DFT (r2SCAN) gives Al1 Ga1 In3 P5 (Cm) an electron effective mass m* of 0.12 m0.
WC predicts that Ba2 Pd1 Se1 (R-3m) (remark: doubtful) has an electron effective mass m* of 0.28 m0.